| formula | system | functional | remark | result |
|---|---|---|---|---|
| GaAs | nitrogen–vacancy complex (N(As)–V(As)), total magnetic moment 1 μB for q = 0 and 0 μB for q = -1, metastable configuration at q = 0 | DD-r2SCAN | one charge is never the lowest (negative U); such values missed their lab check | ΔE_rel at q = -1, initial geometry q = 0 0.55 eV |
| reaction H2* → 2 H* on Al/Rh-terminated RhAl(110) precovered with 15.8 Al per nm² | simulation cell of 1.01 nm² in the surface plane | RPBE//rev-vdW-DF2 | the surface itself rearranges | ETS − EIS, with the adsorbed reactant as initial state 0.99 eV; reverse reaction barrier with respect to separately adsorbed products 1.16 eV; transition-state energy relative to the gas-phase reactant 1.01 eV |
| SiH3 adsorbed on a Ni/Si-terminated NiSi(111) slab already carrying 1.9 Me-amd per nm² | 1.54 nm² cell, Me-amd: N,N'-dimethylacetamidinate | rev-vdW-DF2 | the layer rearranges into a higher form than its reference, and a lower one may exist; the search may have missed a lower arrangement of the layer | shortest adsorbate-surface Si-Si bond length 2.35 Å; max. Si-H bond length (adsorbate) 1.51 Å |
| Si | gold–chromium complex (Au(Si)–Cr(i)), energetically preferred configuration in each charge state | HSE06 | - | ΔE_form at ε_vol = -1.5% (hydrostatic), q = -1, EF at VBM 98 meV; ΔE_form at ε_vol = +1.5% (hydrostatic), q = -1, EF at VBM -97 meV; change in defect formation energy at -2% biaxial strain in the (001) plane, most favorable orientation, charge state -1, Fermi level at the VBM -28 meV; change in defect formation energy at +2% biaxial strain in the (001) plane, most favorable orientation, charge state -1, Fermi level at the VBM -443 meV; E_form(ε = -1%) − E_form(ε = 0), uniaxial σ ∥ [110], q = -1, EF = EV, lowest-energy orientation -92 meV; E_form(ε = +1%) − E_form(ε = 0), uniaxial σ ∥ [110], q = -1, EF = EV, lowest-energy orientation -106 meV |
| GaN | cadmium–scandium complex (Cd(Ga)–Sc(Ga)), charge 0, spin 1/2, about Cs symmetry, nucleus: Ga with 4 N at 1.94 to 1.95 Å, 4.37 Å from the atom with the most spin, mean of 2 alike | HSE06 | - | CQ(⁶⁹Ga) 2.52 MHz; ηQ 0.87; Voronoi spin population of the atom 0.000 electrons; site-projected net spin of s character (PAW sphere) -0.001 electrons; d-orbital spin population in the atom's PAW sphere 0.001 electrons |
| Ta–N bond scission by HF(aq) in the TaO(OH)2-NHTaO(OH)2 cluster model of an oxidized Ta nitride surface | 3 extra explicit H2O, [etchant] = 1 M, incoming ligand coordinates to the metal first | ωB97M-V/SMD//B3LYP-D4 | this method missed its lab check; the change with temperature is unreliable; the metal has fewer neighbors than in many solids, so may react far more easily than its film; the metal may hold too few waters; ωB97M-V's barriers on metals are below measured ones; forms with a further bridge, which can be much lower, were left out | Δ‡G at 80 °C (greatest increase from the reactants or any preceding local minimum) 51.9 kJ mol⁻¹; base-10 logarithm of the per-bond Eyring rate in s⁻¹ at 80 °C and an etchant concentration of 1 mol L⁻¹ 5.2 |
| bare TiN(100) | band of the rock of CH3 bonded to Si (mixed with the antisymmetric Si-C stretch of CH3 bonded to Si; the 2nd highest in wavenumber of 3 such; one mode per cell) at the reacting site after the step SiMe3Cl → SiMe3* + Cl*, lateral cell size 1.2 nm² | PBEsol | such values missed their lab check in r2SCAN+rVV10; the product may have lower forms | harmonic frequency 721 cm-1 |
| Si2Cl6* → 2 SiCl3* step on MoSi2(112) (tetragonal, Si-terminated) at an Br precoverage of 4.8 atoms per nm² | simulation cell of 1.24 nm² in the surface plane | harmonic transition-state theory on RPBE//rev-vdW-DF2 | the surface itself rearranges; the layer rearranges into a higher form than its reference, and a lower one may exist; the barrier may be too low, as DFT didn't follow the whole path; DFT didn't follow the whole path; may be too fast, as any rise to the separated fragments isn't counted | base-10 logarithm of the reaction probability per incident gas molecule at 300 °C, if not blocked by the layer -48.5 |